DFT results

1. AlH3 (R-3c), (11-20) surface, 8.8 Å film: HSE06 CBM depth below vacuum 3.97 eV
2. NaHS, (100) thin film, ≈11-Å-thick layer with the outermost Na substituted by K, indices in the ordered crystal's lattice basis: LDA CBM depth below vacuum 1.33 eV
3. Y2ScInN4 (I-4m2), (100) surface, 7.2 Å film: PBE0+D3(BJ) CBM depth below vacuum 1.86 eV
4. 2H-SiC (P63mc), (10-10) surface, 16.0 Å film, hydrogen-capped: r2SCAN CBM depth below vacuum 2.20 eV
5. Ta₂O₅ (Cmmm), (010) face, film 19.7 angstroms in thickness: r2SCAN CBM depth below vacuum 4.57 eV [experiment: Ta2O5 (phase not stated): electron affinity = 3.3 eV]
6. InGaSb₂, (112̄0) thin film, approximately 9 Å thick: PBEsol CBM depth below vacuum 3.88 eV
7. InSb₃Te₆, freestanding sheet: PBE (remark: doubtful) CBM depth below vacuum 4.48 eV
8. In₂TeSe (C2/m), freestanding sheet, 2 layers thick: revTPSS CBM depth below vacuum 3.99 eV
9. CrPS₄ (C2/m), freestanding sheet, 1-layer slab: LDA CBM depth below vacuum 5.23 eV
10. MgCd₂ZnTe₄ (Cm), (010) face, film 11.5 angstroms in thickness: PBE CBM depth below vacuum 3.81 eV
11. PbCl2-type ThS₂ (Pnma), (001) face, film 17.1 angstroms in thickness: HSE03 CBM depth below vacuum 3.46 eV
12. wurtzite BeTe (P63mc), (11-20) surface, 16.0 Å film: PBEsol CBM depth below vacuum 3.13 eV
13. Al₂CTe (R3m), (112̄0) face, film 9.1 angstroms in thickness: HSE06 CBM depth below vacuum 3.73 eV
14. AlN (F4̄3m), (110) face, film 6.2 angstroms in thickness: PBE CBM depth below vacuum 3.12 eV [experiment: AlN (wurtzite, P63mc): electron affinity = 1.9 eV (298 K)]
15. SiP (C2/m), freestanding sheet, 3 layers thick: LDA CBM depth below vacuum 4.34 eV
16. cotunnite-type CaH2 (Pnma), (010) surface, 3.6 Å film: PBE CBM depth below vacuum 1.90 eV
17. Hf2ZrS6 (C2/m), sheet, 2 layers: LDA CBM depth below vacuum 5.59 eV
18. CaFCl (P6₃/mmc), (112̄0) face, film 9.8 angstroms in thickness: PBE+D3(BJ) CBM depth below vacuum 0.94 eV
19. chalcopyrite ZnGeP2 (I-42d), (110) surface, 7.8 Å film: HSE03 CBM depth below vacuum 4.48 eV [experiment: ZnGeP2 (I-42d): electron affinity = 3.5 eV]
20. α-Bi₂Se₃, freestanding sheet, 3 layers thick: PBEsol+D3(BJ) CBM depth below vacuum 5.22 eV
21. SnO (Pmn21), sheet, 1 layer: HSE06@PBE CBM depth below vacuum 2.62 eV [experiment: SnO (P4/nmm): electron affinity = 3.8 eV (printed film about 4 nm thick, UPS)]
22. CdSe, (110) thin film, ca. 8 Å thick, outermost selenium exchanged for sulfur: PBE CBM depth below vacuum 4.90 eV
23. pyrite-type GeO₂, (001) face, film 4.8 angstroms in thickness: r2SCAN CBM depth below vacuum 6.32 eV
24. Al₂PSb (Cm), (010) face, film 4.1 angstroms in thickness: HSE06@PBE CBM depth below vacuum 3.46 eV